Computed values

Ba2BrP (R-3m, no. 166) by r2SCAN meta-GGA → volume 38 Å³ per atom
Bi24Ga7InO48 (Cm, no. 8) by r²SCANh → net moment 0.0 μB per atom
Ga2GeSe (I-42d, no. 122) by rev-vdW-DF2 → volume 24 Å³ per atom
CsO2Tl (P63/mmc, no. 194) by r2SCAN meta-GGA (remark: with spin-orbit coupling) → energy above competing phases 32 meV/atom